Relaxed structures from a DFT study of Ge on Si's site near the interface of HfO2/SiO2 on Si(001)

They can include metastable forms and reference structures, such as a clean host or a free molecule. Learned potentials proposed many of the starting structures, and made any amorphous part.

A periodic cell (GeH4Hf33O130Si121, charge -2), relaxed in HSE06:
289
Lattice="10.8885 0 0 0 10.8885 0 1.0762 -0.3654 37.9438" pbc="T T T"
O 2.895 2.72 0.217
Si 4.069 3.849 0.299
O 8.356 8.112 0.257
Si 9.5 9.263 0.258
Si 2.043 7.049 0.366
Si 4.148 9.388 0.431
Si 1.635 1.719 0.455
Si 7.234 6.971 0.513
Si 7.545 1.794 0.584
Si 9.22 3.571 0.634
Si 0.288 8.152 1.538
Si 2.879 0.049 1.636
Si 8.535 0.019 1.717
Si 5.719 2.789 1.668
Si 3.07 5.469 1.719
Si 8.35 5.386 1.81
Si 5.676 8.2 1.76
Si 0.144 2.764 1.878
Si 4.324 1.382 2.985
Si 9.835 6.8 2.993
Si 1.575 9.528 3.003
Si 7.085 9.579 3.049
Si 1.61 4.165 3.073
Si 4.385 6.805 3.132
Si 9.827 1.292 3.204
Si 6.971 4.109 3.17
Si 5.685 0.035 4.384
Si 2.981 2.747 4.374
Si 8.398 2.712 4.441
Si 0.266 5.5 4.436
Si 2.961 8.194 4.386
Si 8.459 8.172 4.363
Si 5.693 5.476 4.538
Si 0.31 10.839 4.495
Si 1.661 1.38 5.782
Si 7.033 1.371 5.781
Si 4.302 4.088 5.801
Si 9.788 4.1 5.766
Si 7.114 6.846 5.798
Si 1.62 6.852 5.778
Si 9.789 9.502 5.792
Si 4.34 9.551 5.755
Si 3.012 0.03 7.149
Si 8.421 0.008 7.103
Si 0.272 2.741 7.12
Si 5.693 2.741 7.133
Si 2.964 5.483 7.126
Si 5.722 8.205 7.126
Si 8.452 5.46 7.152
Si 0.263 8.168 7.157
Si 4.372 1.392 8.516
Si 9.777 1.373 8.459
Si 1.616 4.128 8.481
Si 7.062 4.093 8.485
Si 4.357 6.82 8.473
Si 9.804 6.817 8.527
Si 1.634 9.54 8.483
Si 7.087 9.562 8.491
Si 11.122 -0.005 9.804
Si 8.415 2.721 9.836
Si 3.014 2.804 9.822
Si 5.713 5.461 9.839
Si 3.021 8.194 9.834
Si 5.76 0.044 9.855
Si 11.157 5.455 9.877
Si 8.431 8.194 9.858
Si 1.621 1.397 11.05
Si 4.385 4.124 11.25
Si 9.745 4.095 11.189
Si 1.659 6.835 11.192
Si 7.054 6.831 11.196
Si 4.425 9.546 11.176
Si 9.775 9.558 11.238
Si 7.094 1.382 11.272
Si 3.039 0.106 12.362
Si 11.129 2.667 12.423
Si 11.186 8.198 12.537
Si 5.748 2.761 12.639
Si 3.044 5.539 12.582
Si 8.389 5.474 12.555
Si 5.758 8.197 12.608
Si 8.406 -0.017 12.669
Si 1.622 4.05 13.679
Si 1.74 9.636 13.703
Si 4.355 1.325 13.887
Si 9.838 1.349 13.919
Si 9.813 6.829 13.87
Si 7.051 4.165 14.032
Si 4.334 6.943 14.026
Si 7.095 9.492 14.119
Si 2.721 2.534 15.048
Si 11.023 5.204 15.011
Si 0.631 0.21 15.127
Si 8.77 3.006 15.169
Si 3.371 8.813 15.161
Si 5.189 10.422 15.186
Si 5.901 5.819 15.36
Si 8.353 7.858 15.416
O 1.639 1.419 15.542
O 9.916 4.113 15.568
O 7.158 6.798 15.695
H 0.949 5.839 16.065
O 3.193 3.313 16.376
O 8.194 2.291 16.501
O 11.295 10.263 16.508
H 5.456 -0.033 16.585
O 2.612 8.717 16.624
O 5.154 5.599 16.774
O 9.073 8.088 16.864
Si 1.402 9.403 17.49
O 6.711 3.921 17.818
Si 2.745 3.413 17.942
O 10.238 5.907 17.852
Si 7.961 2.919 18
O 1.246 4.055 18.018
Si 9.963 7.475 18.102
O 11.378 8.249 18.129
Si 5.443 4.865 18.215
O 9.432 3.499 18.372
O 2.711 1.936 18.557
O 3.989 4.214 18.593
Si 10.675 4.526 18.609
O 2.054 10.315 18.633
O 7.423 1.771 18.951
O 5.927 5.785 19.42
Si 2.079 0.803 19.51
O 9.214 7.638 19.516
O 11.424 1.222 19.817
O 6.568 10.436 19.984
O 10.841 4.766 20.173
Si 7.44 0.893 20.302
O 9.015 0.487 20.459
O 2.894 0.639 20.863
O 7.989 4.261 20.874
Si 10.389 1.048 21.034
Ge 6.458 5.222 21.095
Si 9.103 7.787 21.122
O 5.171 3.971 21.423
O 7.505 7.901 21.486
Hf 6.094 9.358 21.524
O 6.873 1.603 21.617
Hf 9.738 4.425 21.748
O 3.329 5.835 21.676
O 10.036 8.881 21.739
O 10.157 2.415 21.921
O 1.651 7.847 21.996
O 4.336 8.291 21.994
O 9.337 6.46 22.066
O 2.738 3.212 22.215
Si 3.851 4.377 22.203
O 11.01 0.216 22.272
Si 3.095 7.287 22.338
O 4.91 10.665 22.68
Hf 3.164 1.039 22.795
O 7.375 10.11 22.764
Hf 11.5 9.198 23.071
O 11.273 4.817 23.169
Hf 7.484 6.559 23.284
O 2.468 9.987 23.35
Hf 6.599 0.874 23.475
O 4.781 2.073 23.718
O 1.548 1.806 23.76
Hf 10.431 1.522 23.924
O 3.778 4.658 23.866
O 8.809 4.812 23.923
O 6.424 4.955 23.932
O 8.417 2.016 24.011
O 3.279 7.264 24.041
O 5.857 7.539 24.029
Hf 1.817 3.815 24.17
Hf 4.308 9.265 24.169
O 11.411 7.791 24.592
Hf 10.364 5.992 24.688
O 8.673 7.382 24.748
O 10.62 10.6 24.736
Hf 7.488 3.574 25.044
Hf 4.989 5.926 25.014
O 5.965 10.144 25.018
O 3.568 0.359 25.147
O 10.944 3.062 25.268
O 1.302 5.476 25.494
O 6.573 1.656 25.555
Hf 4.498 2.204 25.712
O 2.66 3.018 25.934
O 5.543 4.013 26.041
Hf 2.069 7.315 25.984
O 3.603 8.772 26.06
O 6.623 6.291 26.389
O 3.683 6.046 26.528
O 8.547 9.751 26.478
O 9.717 5.986 26.597
Hf 6.757 -0.24 26.741
Hf 8.24 7.57 26.734
Hf 10.454 10.427 26.764
O 1.378 0.78 26.938
O 1.189 9.115 26.877
Hf 2.959 10.49 26.924
O 7.942 3.748 26.958
O 9.861 1.453 27.057
Hf 0.878 2.725 27.127
O 4.657 0.881 27.399
O 6.484 8.823 27.611
Hf 6.439 4.9 27.913
O 9.906 7.927 28.013
O 1.841 6.885 28.074
O 7.205 1.119 28.231
O 10.332 3.899 28.232
O 2.167 3.792 28.349
Hf 8.811 2.481 28.388
Hf 3.3 5.482 28.488
O 4.83 3.673 28.559
O 7.974 6.139 28.577
Hf 9.901 5.86 28.698
O 5.143 6.397 28.876
O 2.7 9.679 28.898
O 10.55 10.321 28.888
Hf 11.648 8.51 28.961
Hf 5.529 1.849 29.205
O 0.875 1.863 29.444
O 7.235 3.443 29.443
Hf 5.737 8.322 29.401
O 5.331 10.447 29.696
O 3.67 1.472 29.95
O 10.977 6.942 30.13
Hf 2.329 2.969 30.204
O 9.201 1.838 30.299
O 2.832 5.125 30.402
O 7.336 8.211 30.423
Hf 3.528 10.326 30.538
Hf 10.838 0.472 30.588
O 9.496 4.58 30.837
O 4.37 8.451 30.935
O 11.763 9.342 30.895
O 5.825 2.435 31.286
Hf 7.882 3.209 31.393
O 1.906 0.802 31.669
O 1.056 3.663 31.708
Si 10.565 4.451 32.017
Si 7.682 8.41 31.977
O 3.504 3.392 32.078
O 7.052 4.896 32.138
Hf 11.125 7.834 32.112
O 9.856 0.08 32.319
O 2.367 7.2 32.296
O 9.138 7.853 32.254
O 7.431 9.951 32.381
Si 4.8 2.578 32.538
Hf 2.485 5.173 32.456
O 11.216 5.789 32.634
O 7.809 1.715 32.707
O 6.491 7.579 32.809
O 3.211 9.823 32.761
Si 8.394 0.245 32.96
Si 2.716 0.449 33.038
O 4.206 1.13 32.978
O 4.723 5.937 32.996
Hf 4.043 7.937 32.956
Si 6.368 5.927 33.129
O 9.82 3.555 33.178
O 5.411 3.29 33.883
O 11.19 8.672 33.941
O 1.912 0.755 34.379
O 2.419 5.196 34.444
O 7.191 5.828 34.55
O 8.265 0.056 34.595
Si 10.006 3.419 34.808
O 3.417 7.619 34.851
O 11.523 2.862 35.195
O 9.27 7.44 35.299
O 3.491 2.508 35.418
O 8.82 2.489 35.359
Si 5.112 2.773 35.399
O 9.632 4.886 35.376
Si 2.45 6.452 35.443
Si 10.768 8.113 35.368
Si 1.965 1.921 35.5
Si 8.486 6.042 35.506
Si 7.822 1.231 35.596
O 6.212 1.566 35.575
O 11.839 6.979 35.793
O 5.446 3.785 36.648
O 10.81 9.21 36.614
O 2.896 5.892 36.92
O 1.896 1.222 36.971
O 7.862 6.004 37.015
O 8.147 0.764 37.11
H 5.874 9.595 37.169
H 10.798 3.647 37.266
O 4.141 7.891 37.915

A periodic cell (H4Hf33O130Si122), relaxed in r2SCAN:
289
Lattice="10.8885 0 0 0 10.8885 0 1.0762 -0.3654 37.9438" pbc="T T T"
O 2.866 2.75 0.153
O 8.327 8.135 0.201
Si 9.481 9.281 0.243
Si 4.052 3.87 0.27
Si 1.607 1.747 0.413
Si 2.023 7.059 0.356
Si 4.121 9.403 0.408
Si 7.217 6.983 0.484
Si 7.532 1.813 0.553
Si 9.204 3.598 0.593
Si 0.263 8.164 1.526
Si 2.846 0.07 1.607
Si 5.696 2.801 1.639
Si 8.51 0.04 1.703
Si 3.052 5.483 1.709
Si 5.652 8.213 1.735
Si 8.33 5.404 1.788
Si 0.119 2.785 1.85
Si 4.292 1.401 2.966
Si 9.805 6.818 2.987
Si 1.546 9.551 2.989
Si 7.054 9.597 3.035
Si 6.944 4.127 3.148
Si 1.581 4.183 3.063
Si 4.359 6.826 3.124
Si 9.798 1.319 3.193
Si 5.65 0.054 4.376
Si 8.363 2.736 4.438
Si 2.95 2.764 4.37
Si 0.234 5.518 4.434
Si 2.929 8.216 4.382
Si 8.425 8.193 4.361
Si 0.277 -0.027 4.489
Si 5.667 5.491 4.53
Si 1.627 1.4 5.786
Si 6.992 1.395 5.782
Si 4.271 4.107 5.8
Si 9.75 4.124 5.772
Si 1.584 6.876 5.781
Si 7.079 6.866 5.8
Si 9.753 9.526 5.794
Si 4.303 9.574 5.759
Si 8.381 0.035 7.107
Si 0.233 2.762 7.127
Si 2.931 5.505 7.13
Si 5.683 8.225 7.132
Si 2.971 0.049 7.164
Si 5.646 2.757 7.151
Si 8.414 5.486 7.168
Si 0.225 8.192 7.17
Si 4.319 1.41 8.55
Si 9.736 1.396 8.473
Si 7.017 4.117 8.5
Si 1.579 4.152 8.487
Si 4.313 6.846 8.487
Si 1.589 9.565 8.51
Si 7.044 9.592 8.496
Si 9.763 6.847 8.553
Si 11.076 0.024 9.839
Si 5.714 0.052 9.885
Si 8.37 2.742 9.853
Si 2.943 2.822 9.857
Si 5.663 5.486 9.858
Si 11.129 5.478 9.894
Si 2.977 8.215 9.864
Si 8.388 8.243 9.878
Si 1.543 1.429 11.121
Si 9.715 4.112 11.199
Si 1.616 6.859 11.233
Si 7.001 6.88 11.201
Si 4.372 9.563 11.224
Si 7.053 1.395 11.295
Si 4.319 4.151 11.269
Si 9.726 9.599 11.287
Si 2.988 0.137 12.41
Si 11.026 2.684 12.519
Si 8.384 5.545 12.515
Si 5.682 2.771 12.634
Si 2.984 5.546 12.637
Si 11.143 8.231 12.578
Si 8.355 0.024 12.74
Si 5.703 8.198 12.666
Si 1.543 4.07 13.743
Si 1.683 9.674 13.757
Si 4.308 1.359 13.941
Si 7.031 4.223 13.915
Si 9.768 6.861 13.913
Si 9.723 1.394 14.092
Si 4.276 6.933 14.112
Si 7.035 9.518 14.168
Si 2.659 2.557 15.095
Si 10.96 5.24 15.085
Si 0.578 0.238 15.207
Si 8.624 3.16 15.248
Si 3.321 8.831 15.209
Si 5.134 10.449 15.245
Si 5.938 5.783 15.325
Si 8.301 7.888 15.456
O 1.604 1.434 15.657
O 9.836 4.175 15.706
O 7.106 6.821 15.783
H 0.885 5.886 16.139
O 3.126 3.372 16.431
O 7.739 2.824 16.61
O 11.243 10.26 16.582
H 5.394 -0.013 16.651
O 2.57 8.693 16.682
O 5.439 5.234 16.807
O 9.023 8.101 16.922
Si 1.361 9.388 17.534
O 10.12 5.88 17.907
Si 2.612 3.416 17.965
O 1.086 3.968 18.062
Si 9.917 7.474 18.137
Si 7.855 2.877 18.205
O 11.349 8.217 18.184
Si 5.235 4.912 18.334
O 2.753 1.961 18.611
O 9.288 3.487 18.607
O 3.758 4.379 18.658
Si 10.572 4.528 18.684
O 2.029 10.312 18.666
O 7.481 1.486 18.843
O 6.531 3.809 18.86
Si 2.099 0.798 19.531
O 5.747 5.862 19.568
O 9.193 7.608 19.575
O 0.571 1.279 19.839
O 6.647 10.229 20.003
O 10.79 4.818 20.236
Si 7.497 0.701 20.281
O 9.086 0.401 20.45
Si 6.446 4.638 20.466
O 2.935 0.602 20.869
Si 10.419 1.046 21.041
O 7.864 4.711 21.125
Si 9.137 7.743 21.179
O 5.29 4.042 21.396
O 6.92 1.554 21.514
O 7.497 7.65 21.537
O 3.368 5.806 21.637
Hf 6.137 9.209 21.574
O 9.983 8.919 21.779
O 10.118 2.431 21.889
Hf 9.851 4.45 21.899
O 4.331 8.245 21.941
O 1.632 7.789 22.007
O 2.858 3.165 22.152
Si 3.904 4.375 22.184
O 9.508 6.494 22.191
O 11.055 0.23 22.279
Si 3.096 7.256 22.324
O 4.978 10.602 22.646
O 7.461 10.045 22.723
Hf 3.228 0.991 22.793
O 11.377 4.785 23.149
Hf 11.509 9.182 23.082
O 2.498 9.943 23.329
Hf 7.635 6.552 23.369
Hf 6.667 0.809 23.45
O 1.602 1.796 23.72
O 4.874 2.035 23.676
O 3.862 4.629 23.827
O 6.49 4.961 23.788
Hf 10.48 1.495 23.957
O 8.461 1.989 23.953
O 8.904 4.789 23.955
O 3.334 7.229 24.02
O 5.928 7.55 23.959
Hf 1.912 3.768 24.194
Hf 4.345 9.243 24.163
O 11.471 7.769 24.608
Hf 10.459 5.975 24.75
O 10.668 10.564 24.725
O 8.738 7.384 24.78
Hf 7.511 3.54 25.002
Hf 5.063 5.921 24.968
O 6.029 10.129 24.976
O 3.619 0.331 25.095
O 11.018 3.057 25.256
O 6.647 1.616 25.527
O 1.401 5.442 25.484
Hf 4.579 2.158 25.699
O 2.747 2.982 25.917
O 5.605 3.991 25.927
Hf 2.151 7.298 25.999
O 3.68 8.751 26.054
O 6.707 6.253 26.305
O 3.775 6.022 26.491
O 8.594 9.73 26.475
O 9.814 5.978 26.62
Hf 6.793 10.615 26.739
Hf 8.293 7.569 26.794
Hf 10.5 10.399 26.78
O 1.431 0.76 26.889
O 8.004 3.729 26.895
O 1.248 9.091 26.863
Hf 3.004 10.47 26.915
O 9.907 1.434 27.007
Hf 0.934 2.701 27.153
O 4.724 0.827 27.355
O 6.529 8.772 27.578
Hf 6.503 4.879 27.868
O 9.95 7.925 28.036
O 1.939 6.88 28.064
O 7.263 1.099 28.199
O 10.382 3.885 28.209
O 2.233 3.774 28.323
Hf 8.865 2.459 28.367
O 4.903 3.631 28.444
Hf 3.375 5.454 28.477
O 8.016 6.143 28.536
Hf 9.948 5.827 28.752
O 5.224 6.357 28.838
O 2.748 9.688 28.878
O 10.602 10.317 28.871
Hf 0.822 8.493 28.969
Hf 5.592 1.842 29.19
O 0.917 1.852 29.366
O 7.296 3.45 29.394
Hf 5.772 8.293 29.391
O 5.402 10.443 29.669
O 3.721 1.473 29.891
O 11.065 6.914 30.115
Hf 2.36 2.948 30.197
O 9.266 1.858 30.273
O 2.916 5.098 30.376
O 7.381 8.173 30.385
Hf 3.596 10.328 30.518
Hf 10.891 0.471 30.581
O 9.533 4.643 30.747
O 4.399 8.435 30.893
O 0.909 9.343 30.883
O 5.849 2.477 31.233
Hf 7.921 3.223 31.379
O 1.943 0.835 31.614
O 1.06 3.676 31.651
Si 7.711 8.388 31.95
Si 10.578 4.485 31.959
O 3.504 3.362 32.071
O 7.076 4.908 32.082
Hf 11.163 7.846 32.13
O 9.172 7.827 32.219
O 9.881 0.083 32.285
O 2.393 7.194 32.261
O 7.463 9.937 32.322
Hf 2.515 5.168 32.45
Si 4.833 2.579 32.509
O 7.807 1.698 32.637
O 11.235 5.796 32.625
O 3.215 9.819 32.705
O 6.502 7.574 32.772
Si 8.408 0.237 32.924
O 4.26 1.103 32.902
Hf 4.06 7.934 32.949
Si 2.748 0.457 32.996
O 4.727 5.923 32.95
O 9.772 3.574 33.073
Si 6.377 5.918 33.096
O 5.443 3.3 33.843
O 11.206 8.703 33.925
O 1.933 0.763 34.325
O 2.435 5.189 34.421
O 7.19 5.817 34.513
O 8.262 0.059 34.553
Si 9.988 3.43 34.727
O 3.418 7.61 34.818
O 11.511 2.871 35.082
O 9.263 7.458 35.249
O 3.49 2.531 35.342
O 8.793 2.507 35.269
O 9.644 4.904 35.289
Si 1.96 1.946 35.441
Si 5.116 2.792 35.37
Si 2.445 6.446 35.433
Si 10.762 8.129 35.354
O 6.202 1.567 35.537
Si 8.491 6.05 35.469
Si 7.814 1.238 35.558
O 11.828 6.976 35.745
O 5.443 3.808 36.611
O 10.812 9.224 36.592
O 1.869 1.268 36.917
O 2.881 5.89 36.905
O 7.873 5.996 36.977
O 8.163 0.782 37.065
H 5.848 9.612 37.145
H 10.778 3.665 37.216
O 4.115 7.903 37.877
